Computed values

1. isolated Rh adatom at an Mg-alloyed A-type step edge on Rh(111) (Mg in alternate edge sites): RPBE (remark: the same calculation in r2SCAN+rVV10 missed its lab check on metal adatoms; the adatom is metastable, as it's lower once it enters or rearranges the surface; the added element's arrangement is assumed) adsorption energy at the step's foot, from the free atom (negative if bound) -4.682 eV
2. a single Cu adatom at a B step (with a triangular microfacet), with Co in every second site of its edge, of Cu(111): RPBE (remark: the same calculation in r2SCAN+rVV10 missed its lab check on metal adatoms; the added element's arrangement is assumed) adsorption energy at the step's foot, from the free atom (negative if bound) -2.870 eV
3. homoepitaxial Ru adatom at the A step of Ru(0001) (square microfacet, Ag in every third edge site): PBEsol (remark: the same calculation in r2SCAN+rVV10 missed its lab check on metal adatoms; the adatom is metastable, as it's lower once it enters or rearranges the surface; the added element's arrangement is assumed) adsorption energy at the step's foot, from the free atom (negative if bound) -7.424 eV